HSE06 gives a complex of a Zr substitutional on Hf and a Sr substitutional on Hf in o-HfO2 (Pca21, #29) (remark: the host may rearrange around Sr_Hf–Zr_Hf(+2); shallow levels aren't counted) a most positive stable net charge of 2 e.